Calculated properties

Calculations on V₆CN₂ in No. 149 with r2SCAN+rVV10 yield a density of 6.13 g cm⁻³, a decomposition energy ΔEd (compound minus competing phases) of -5 meV atom⁻¹, a cohesive energy Ec of 6.18 eV atom⁻¹ and a total DOS at the Fermi energy of 0.46 per eV per atom.
Calculations on tetragonal MgF₂(100) on a pyrochlore La₂Zr₂O₇(110) substrate with r2SCAN+rVV10 yield a W_sep of 0.619 J/m2, a shortest film–substrate distance of 1.91 Å and an interface dipole potential step ΔV of 0.886 eV.
With DFT (r2SCAN), we obtain for Ta₆C₂N in No. 162 (partner: Cu(111)) a r2SCAN work of adhesion to Cu(111) of 4.00 J/m2.
Calculations on LiHf₃Re₂ in No. 227 with DFT (r2SCAN) yield a formation energy of -0.04 eV atom⁻¹.
With DFT (r2SCAN), we obtain for BeGa2SnP4 in I-42m a total magnetic moment per atom of 0.00 μB/atom.
In experiments on the interface of GaN with InN, the valence band offset is 0.93 eV (in size, InN/GaN order; depends on growth order, in-situ XPS) and the conduction band offset is 2 eV (GaN's edge is the higher, film, nonpolar a-plane, from measured valence offset and known gaps, photoemission plus band gaps). With r2SCAN+rVV10 with HSE06 band edges, we obtain for hexagonal GaN(112̄0) with a hexagonal InN(101̄0) overlayer a barrier height for holes going from the film to the substrate of 0.653 eV and a barrier height for electrons going from the substrate to the film of -1.86 eV.
With DFT (r2SCAN), we obtain for Hf₆BSb₂ in No. 189 an elastic shear modulus of 83 GPa and an elastic modulus (E) of 207 GPa.
With r2SCAN+rVV10 with HSE06 band edges, we obtain for Fm-3m KF(100) on Fm-3m RbF(100) a barrier height for holes going from the film to the substrate of -0.468 eV and a barrier height for electrons going from the substrate to the film of 0.190 eV.
Calculations on Fm-3m KF(100) on R-3m LiCoO2(0001), fit 2 with r2SCAN+rVV10 with HSE06 band edges yield a barrier height for holes going from the film to the substrate of -3.46 eV and a barrier height for electrons going from the substrate to the film of 0.684 eV.
Calculations on Pa2HfSiN2 in I-4m2 (no spin) with DFT (r2SCAN) yield a formation energy of -1.43 eV atom⁻¹.
With r2SCAN+rVV10 with HSE06 band edges, we obtain for hexagonal PrBr₃(112̄0) with a hexagonal CdSe(101̄0) overlayer (remark: 4f levels left out) a barrier height for holes going from the film to the substrate of 1.45 eV and a barrier height for electrons going from the substrate to the film of -1.40 eV.
With r2SCAN+rVV10 with HSE06 band edges, we obtain for P-3m1 BaMg2Sb2(0001) on Fm-3m YN(100) a barrier height for holes going from the film to the substrate of 0.738 eV and a barrier height for electrons going from the substrate to the film of 0.840 eV.
Calculations on cubic AlP(110) on a trigonal Ho₂O₂Se(011̄1) substrate with r2SCAN+rVV10 yield a W_sep of 1.06 J/m2, a shortest film–substrate distance of 1.84 Å and an interface dipole potential step ΔV of 1.60 eV.
Calculations on In(101) on ZrC(001) (rock salt structure) with r2SCAN+rVV10 yield a W_sep of 1.66 J/m2, a work of adhesion Wad (at most 2γ_metal) of 1.03 J/m2, a Young–Dupré contact angle of 0 degrees and a separation between the metal and substrate slabs of 2.55 Å.
With r2SCAN+rVV10 with HSE06 band edges, we obtain for In2Se3-oct/SnS₂ bilayer (remark: this method failed a lab check: barrier for holes) a barrier height for holes going from the bottom layer to the top layer of -0.491 eV.
Calculations on the (001) surface of PbZn8Sn3O16 in P2 with DFT (r2SCAN) (remark: may be polar) yield a surface energy σ of 1.24 J/m2.
Calculations on the (010) surface of V5B6 in Cmmm with DFT (r2SCAN) yield a surface energy σ of 3.95 J/m2.
Calculations on cubic HfW₂(100) on a cubic Si(100) substrate with r2SCAN+rVV10 with HSE06 band edges (remark: this method failed a lab check: a barrier's change between two metals on one substrate) yield an electron injection barrier of 0.306 eV and a hole injection barrier of 0.810 eV.
Calculations on tetragonal MoSi₂(001) on a tetragonal GeO₂(100) substrate with r2SCAN+rVV10 yield a shortest film–substrate distance of 1.62 Å and an interface dipole potential step ΔV of -1.31 eV.
With r2SCAN+rVV10 with HSE06 band edges, we obtain for Fm-3m LiCl(100) on Fm-3m SrO(100) a barrier height for holes going from the film to the substrate of -0.371 eV and a barrier height for electrons going from the substrate to the film of 2.75 eV.
Calculations on DyIr3Si2 in Imma with DFT (r2SCAN) yield a formation energy of -1.05 eV atom⁻¹.
Calculations on Ti₃P(321) in No. 82 with DFT (r2SCAN) yield a surface energy σ of 2.20 J/m2.
With DFT (r2SCAN), we obtain for YHSe in No. 194 a total magnetic moment per atom of 0.00 μB/atom.
Calculations on Fm-3m BaTe(100) on P-421m BaS3(001) with r2SCAN+rVV10 yield a W_sep of 0.348 J/m2, a shortest film–substrate distance of 3.18 Å and an interface dipole potential step ΔV of -0.0616 eV.